First-principles data

Compound & Case & Functional & Remark & Thermochemical threshold at 0 K [eV] \\
\hline
the gas-phase dissociative electron attachment e⁻ + CH2FCF2 → C2HF3⁻ + H & parent molecule: 1,1,2-trifluoroethyl radical & B2GP-PLYP-D3(BJ)//ωB97X-D3(BJ) & not checked against measurements & 2.46 \\
the gas-phase dissociative ionization e⁻ + RhF5 → RhF4⁺ + F + 2 e⁻ & - & CCSD(T)//ωB97X-D3(BJ) & not checked against measurements; a ground state's spin is unsure & 13.77 \\